Simulation summary

Calculations on Ge dangling bond back-bonded to two Ge and one O near the GeO2/Ge(001) interface (0.8 Å into the Ge from interface 1) with r²SCAN (remark: one site in one model; the same calculation in HSE06 failed its lab check on Si and SiC) yield a transition level above valence band of Ge (0/-1) of 0.05 eV.

With r²SCAN, we obtain for Ge dangling bond back-bonded to two Ge and one O near the Al2O3/Ge(001) interface (0.2 Å into the Ge from interface 2, the lower (001) face of Ge against Al2O3) (remark: one site in one model; a metastable level in HSE06; the same calculation in HSE06 failed its lab check on Si and SiC) a transition level above valence band of Ge (+1/0) of 0.06 eV.

Calculations on a Si dangling bond (backed by two O and one Ge) near the interface of SiO2 on Ge(001) (1.1 Å into the amorphous SiO2 from interface 2) with HSE (remark: one site in one model; one charge is only metastable; this method missed its lab check) yield a transition level above valence band of Ge (+1/-1) of 1.07 eV.

Calculations on interstitial H near the interface of pseudomorphic Ge on Si(001) (2.7 Å into the Si from interface 1, bonded to 1 Ge + 1 Si at charge +1, bonded to 1 Si at charge -1) with TASK (remark: one site in one model; one charge is only metastable; its depth differs with its charge; the same calculation in HSE06 missed its lab check) yield a transition level above valence band of Ge (+1/0) of -0.10 eV and a transition level above valence band of Ge (+1/-1) of -0.32 eV.